Computed values

## W₈AlGe (space group #99)
DFT-PBE results
theoretical density: 16.48 g/cm3
formation energy ΔEcp relative to the most competing phases: 17 meV per atom
cohesive energy: 7.44 eV/atom
total density of states (TDOS) at EF: 0.39 per eV per atom

## ScMgPd (space group #189)
DFT-r2SCAN results
cell volume per atom: 19.2 Å3/atom

## LiBeN (space group #14)
the learned potential PET-MAD, at its own relaxed structure and not DFT's results
equilibrium volume predicted by a machine-learned interatomic potential: 8.42 Å3/atom
energy of formation from structural optimisation using only a machine-learning force field: -1.003 eV/atom
ML-potential energy above competing phases at the potential's own optimised structure: -96 meV per atom

## Ca₂MnAs₂ (space group #72), transition: Néel
r2SCAN fit to orders results
Weiss temperature θ from a fit to spin-configuration energies: -1186 K

## RbICl (space group #12)
DFT-PBE results
theoretical density: 2.11 g/cm3
formation energy ΔEcp relative to the most competing phases: 32 meV per atom
cohesive energy: 2.46 eV/atom

## KMnO2 (space group Pmmn)
r2SCAN+U+rVV10 results
formation energy: -1.96 eV/atom

## Ag₂Mo₃O₁₀ (space group #42)
DFT-r2SCAN results
cell volume per atom: 12.5 Å3/atom

## Ir₃Pt₂B₃ (space group #160)
DFT (LDA) results
cell volume per atom: 11.5 Å3/atom

## K₂ZnBi₂ (space group #72)
DFT-HSE06 results
theoretical smallest direct gap: 0.52 eV

## CsGaTeSe (space group Immm)
DFT-r2SCAN results
cell volume per atom: 39.0 Å3/atom

## BaRu₅P₃ (space group #63)
DFT-PBE results
bulk modulus B: 173 GPa

## CoTi₂S₄ (space group #227)
DFT-r2SCAN results
cell volume per atom: 18.1 Å3/atom

## Ti7O10 (space group Cm)
r2SCAN+U results
magnetic moment: 0.03 μB/atom

## Co₃NiPtCu (space group #5), transition: Curie
PBE linear response, Monte Carlo results
TC (linear response): 1081 K

## NaLiS (space group #198)
DFT-r2SCAN results
magnetic moment: 0.00 μB/atom

## LaY2Ge6 (space group Immm)
DFT-r2SCAN results
cell volume per atom: 22.2 Å3/atom

## KNaS (space group #62)
DFT-PBE results
cell volume per atom: 25.7 Å3/atom

## La₃Ni₄P₄O₂ (space group #139)
DFT-r2SCAN results
formation energy: -1.71 eV/atom

## KBiF6 (space group Fm-3m)
PBE0 results
formation energy: -2.27 eV/atom

## hafnium oxydifluoride (space group #14)
DFT-PBE results
theoretical smallest direct gap: 4.80 eV

## ZrVI6 (space group R3)
r2SCAN+rVV10 results
cell volume per atom: 36.5 Å3/atom

## monoclinic erbium nickelate
r2SCAN+U results
formation energy: -2.56 eV/atom

## Li3NiCr2O6 (space group P-1)
r2SCAN+U results
theoretical density: 4.49 g/cm3
formation energy ΔEcp relative to the most competing phases: 20 meV per atom

## BaAuBi (space group #216)
DFT-HSE06 results
theoretical band gap: 0.00 eV